## bare Mo(110) surface, band of the Pt-C stretch of CH3 bonded to Pt (mixed with the Pt-C stretch of CH3 bonded to two Mo and Pt; one mode per cell) at the reacting site after the step Pt(MeCp)Me3 → Pt(MeCp)Me2* + Me*, supercell cross-section 1.1 nm²
PBEsol results
remark: such values missed their lab check in r2SCAN+rVV10; other bonds also changed, which the equation doesn't show; the product may have lower forms
harmonic wavenumber: 487 cm-1

## amorphous InGaZnO₄ surface carrying 6.9 × 10¹⁴ OH/cm², band of the bend of OH bonded to Ga and In (the lower in wavenumber of 2 such; one mode per cell) at the reacting site before the step O-H* + Si2Cl6 → O-Si(SiCl3)Cl2* + HCl (SiCl3 = trichlorosilyl), supercell cross-section 1.2 nm²
r2SCAN+rVV10 results
remark: such values missed their lab check in r2SCAN+rVV10; one small patch, and a learned potential made the glass; less sure, as it couples to atoms that were held
harmonic wavenumber: 392 cm-1
harmonic wavenumber with D in place of H: 317 cm-1

## hydroxylated α-Al₂O₃(0001) with a bridging OH density of 15.3 nm⁻², band of the antisymmetric Si-O stretch of O bonded to two Al and Si (mixed with the rock of CH3 bonded to Si; one mode per cell) at the reacting site after the step O-H* + O-SiMe2(NMe2)* → (O)2SiMe2* + HNMe2 (earlier: SiMe2(NMe2)2 binds at O-H and loses NMe2 as HNMe2), supercell cross-section 1.4 nm²
r2SCAN+rVV10 results
remark: such values missed their lab check in r2SCAN+rVV10; the product may have lower forms
harmonic wavenumber: 893 cm-1
harmonic wavenumber with D in place of H: 873 cm-1

## α-cristobalite SiO₂(101) slab bearing 4.9 single silanols (≡Si-OH) per square nanometer of surface, band of the torsion of OH bonded to Si (one mode per cell) at the reacting site after the step O-SiMe3* + ZrCp(NMe2)3 → O-Zr(C5H5)(NMe2)2* + SiMe3(NMe2) (earlier: SiMe3(NMe2) binds at O-H and loses NMe2 as HNMe2), supercell cross-section 1.6 nm²
rev-vdW-DF2 results
remark: such values missed their lab check in r2SCAN+rVV10; the product may have lower forms
harmonic wavenumber: 1001 cm-1

## GaP (gallium phosphide), O replacing P complexed with N replacing P (O_P–N_P), charge +1, Cs symmetry, local vibrational mode: the highest of 6, mainly a stretch of Ga-N
PBEsol at r2SCAN's lattice results
harmonic wavenumber (64-site cell, one k-point): 529 cm-1

## 2H-MoS2 [P63/mmc], N on S's site next to Ti on Mo's site, 2H polytype, at the measured lattice, charge -1, Cs symmetry, local vibrational mode: the 5th highest of 5, mostly of atoms other than the defect's N, in a phonon gap
r²SCAN results
remark: its lab check passed, but had no case like this
harmonic wavenumber: 264 cm-1
harmonic wavenumber (³⁴S in place of ³²S at a nearby S): 261 cm-1

## Ge (germanium), S at a substitutional site complexed with Bi at a substitutional site (S_Ge–Bi_Ge), at the measured lattice, charge -1, Cs symmetry, local vibrational mode: the highest of 2, an asymmetric Ge-S-Ge stretch
HSE06 results
harmonic wavenumber (64-site cell, one k-point): 391 cm-1

## bare Ir(111) surface, band of the O-C stretch of CH3 bonded to O (one mode per cell) at the reacting site before the step OMe* + H* → MeOH (earlier: MeOH dissociates at a bond to H), supercell cross-section 1.0 nm²
r2SCAN+rVV10 results
remark: such values missed their lab check in r2SCAN+rVV10
harmonic wavenumber: 1038 cm-1

## clean 2×1-reconstructed Si(001) surface, band of the antisymmetric Si-Cl stretch of Cl bonded to Si (one mode per cell) at the reacting site after the step SiCl2(g) → SiCl2* (at neighbouring atoms of two dimers in one row (bare Ge and bare Ge)), supercell cross-section 2.4 nm²
rev-vdW-DF2 results
remark: the product may have lower forms
harmonic wavenumber: 523 cm-1

## A-type lanthanum oxide, vacant O site complexed with Al replacing La (Va_O–Al_La), charge +1, at a 6-fold site of O, C1 but nearly Cs symmetry, local vibrational mode: the 2nd highest of 4, mainly a stretch of O-Al
PBEsol at r2SCAN's lattice results
remark: its lab check passed, but had no case like this
harmonic wavenumber: 638 cm-1

## 4H-SiC(0001), with one H on each top Si atom, band of the skeletal bend at N bonded to two C and Hf (mixed with the skeletal bend at Hf bonded to three N and Si; torsion of CH3 bonded to N; 2 modes per cell) at the reacting site after the step Si-H* + Hf(NMe2)4 → Si-Hf(NMe2)3* + HNMe2, 1.0 nm² cell
rev-vdW-DF2 results
remark: the product may have lower forms; less sure, as it couples to atoms that were held
harmonic wavenumber (intensity-weighted mean): 295 cm-1

## Ru(0001) covered by a quarter monolayer of hcp-hollow O in a (2×2) structure, band of the rock of CH3 bonded to Ru (the lower in wavenumber of 2 such; one mode per cell) at the reacting site after the step InMe3 → InMe2* + Me*, supercell cross-section 1.0 nm²
r2SCAN+rVV10 results
remark: such values missed their lab check in r2SCAN+rVV10; the product may have lower forms
harmonic wavenumber: 611 cm-1
harmonic wavenumber with D in place of H: 460 cm-1

## (0001) surface of β-Si₃N₄ bearing 6.0 NH₂ and 6.0 NH per square nanometer, band of the N-H stretch of weakly hydrogen-bonded NH bonded to two Si (2 modes per cell) at the reacting site before the step N-H* + SiCl4 → N-SiCl3* + HCl, supercell cross-section 1.5 nm²
PBEsol results
remark: such values missed their lab check in r2SCAN+rVV10
harmonic wavenumber (intensity-weighted mean): 3162 cm-1

## HfZrO4 [Pc], C on O's site next to Ti on Hf's site, polar orthorhombic phase, Hf and Zr in alternate (001) planes, charge +2, at a 3-fold site of O, C1 symmetry, local vibrational mode: the only one
HSE06 at r2SCAN's lattice results
remark: its lab check passed, but had no case like this
harmonic wavenumber: 998 cm-1

## BN [F-43m], interstitial B, charge -1, Cs but nearly C2v symmetry, local vibrational mode: the 2nd highest of 3, mostly of atoms other than the defect's B
HSE06 at r2SCAN's lattice results
harmonic wavenumber: 1541 cm-1

## GaN (gallium nitride), N interstitial complexed with Sc replacing Ga (Nᵢ–Sc_Ga), charge +2, Cs symmetry, local vibrational mode: the 2nd highest of 3, in a phonon gap
RPBE at r2SCAN's lattice results
remark: its lab check passed, but had no case like this
harmonic wavenumber: 462 cm-1